DFT results

ωB97X-D3(BJ) run on gaseous RuCpMe(CO)⁻, doublet, anion of: carbonyl(cyclopentadienyl)(methyl)ruthenium finished: Hirshfeld spin population on the methyl ligand = 0.04, Hirshfeld spin population on the carbonyl ligand = 0.05
ωB97X-D3(BJ) run on gaseous MoO2MeCl⁻, doublet, anion of: chloro(methyl)dioxomolybdenum finished: Hirshfeld spin population on the methyl ligand = 0.05, Hirshfeld spin population on the Cl atom = 0.08